DFT results

formula	symmetry	case	method	remark	substitutional energy [eV]
TiSi2-type Al<sub>2</sub>Ru	-	substitutional silver impurity at the aluminum site, 1/16 substitution	LAK	doubtful: it includes the strain energy of another functional's geometry	3.33
CsIO3	Pmn21	N substituting for O (5-fold site), 1 in 18	SevenNet-l3i5 (machine-learned potential)	-	4.55
Cs<sub>4</sub>HClBr<sub>2</sub>	P2/m, no. 10	substitutional sulfur impurity at the bromine site (site 2 of 2), 1/8 substitution	r²SCAN+D4	-	3.08
Ni<sub>12</sub>Ca<sub>2</sub>P<sub>7</sub>	P-6, no. 174	substitutional strontium impurity at the calcium site (15-fold site), 1/4 substitution	MS-B86bl	doubtful: it includes the strain energy of another functional's geometry	0.78
ordered PdNiGe<sub>0.5</sub>Si<sub>0.5</sub>	P4mm, no. 99	substitutional gold impurity at the nickel site, 1/8 substitution	MACE-MPA-0 (machine-learned potential)	-	1.39
ordered Ga<sub>0.125</sub>Al<sub>0.875</sub>As<sub>0.5</sub>Sb<sub>0.5</sub>	R3m, no. 160	substitutional sulfur impurity at the antimony site (site 2 of 4), 1/12 substitution	vdW-DF-cx	doubtful: it includes the strain energy of another functional's geometry	-0.35
RuIrCu2Al8	C222	Ga substituting for Al (next to 11 Al, 2 Cu, 1 Ir and 1 Ru), 1 in 24	DFT-PBEsol	-	0.24
AlB2-type magnesium diboride	P6/mmm, no. 191	substitutional chromium impurity at the magnesium site, 1/8 substitution	DFT-r2SCAN	-	-0.58
Sn<sub>2</sub>AlMgSr	I-4m2, no. 119	substitutional antimony impurity at the tin site, 1/10 substitution	rev-vdW-DF2	doubtful: it includes the strain energy of another functional's geometry	-0.31
ZnCd<sub>2</sub>SeTe<sub>2</sub>	Cm, no. 8	substitutional arsenic impurity at the selenium site, 1/6 substitution	SCAN+rVV10	doubtful: it includes the strain energy of another functional's geometry	1.88
orthorhombic perovskite zinc metagermanate	-	substitutional cadmium impurity at the zinc site, 1/8 substitution	vdW-DF	doubtful: it includes the strain energy of another functional's geometry	1.05
CuSr	Pnma, no. 62	substitutional hafnium impurity at the strontium site (7-fold site), 1/16 substitution	DFT-r2SCAN	-	1.37
SrHgPb	Cmc21	Ta substituting for Sr, 1 in 8	DFT-PBEsol	-	4.87
K<sub>2</sub>Te<sub>5</sub>	C2/m, no. 12	substitutional arsenic impurity at the tellurium site (4-fold site), 1/20 substitution	DFT-r2SCAN	doubtful	1.02
HgCd<sub>2</sub>Se<sub>2</sub>Te	P3m1, no. 156	substitutional sulfur impurity at the tellurium site, 1/4 substitution	DFT-HSE06	doubtful: it includes the strain energy of another functional's geometry	-0.05
AgPd<sub>2</sub>Ca<sub>2</sub>	C2/m, no. 12	substitutional cadmium impurity at the silver site, 1/6 substitution	DFT-PBEsol	doubtful: it relaxed to a cell whose proportions differ from the given one's by over 8%	-0.33
Bi2Te3-type indium(III) telluride	-	substitutional iodine impurity at the tellurium site (6-fold site), 1/21 substitution	DFT (LDA)	doubtful: it includes the strain energy of another functional's geometry	-0.51
Ta<sub>2</sub>Hf<sub>5</sub>C<sub>7</sub>	C2/m, no. 12	substitutional boron impurity at the carbon site (site 4 of 4), 1/21 substitution	PET-MAD-S 1.6 (machine-learned potential)	-	1.37
ZrScN	P3m1, no. 156	substitutional phosphorus impurity at the nitrogen site, 1/9 substitution	DFT (LDA)	doubtful: it includes the strain energy of another functional's geometry	2.45
ordered In<sub>0.125</sub>Ga<sub>0.875</sub>P	R3m, no. 160	substitutional sulfur impurity at the phosphorus site (site 3 of 8), 1/24 substitution	r²SCAN+D3(BJ)-ATM+SOC	doubtful: it includes the strain energy of another functional's geometry	0.71
Mg2SeTe	Cm	Sb substituting for Se (site 2 of 2), 1 in 12	r²SCAN+rVV10	doubtful: it includes the strain energy of another functional's geometry	3.31
ZrSe<sub>3</sub> (zirconium triselenide)	P2<sub>1</sub>/m, no. 11	substitutional lithium impurity at the selenium site (site 2 of 3), 1/24 substitution	PET-OMat-S+D3(BJ) (machine-learned potential)	-	-1.04
A15 IrMo<sub>3</sub>	-	substitutional rhenium impurity at the iridium site, 1/8 substitution	DFT-PBEsol	-	0.30
Zn<sub>2</sub>MgO<sub>3</sub>	P3m1, no. 156	substitutional silver impurity at the zinc site (site 4 of 4), 1/16 substitution	DFT-r2SCAN	-	4.22